DFT results

According to PBE, Ti$_{2}$CN in R$\bar{3}$m has a lattice constant a of 3.031 Å, a lattice constant c of 14.88 Å, a density of 5.124 g/cm³, a mean distance to the nearest neighbour of 2.142 Å and a shortest distance between two atoms of 2.139 Å.
At the r²SCAN level, a sheet of Bi3SbAs2Se3Te6 shows an energy of mixing from BiSbSeTe2 and BiAsSeTe2 as such sheets of 8.234 meV/atom.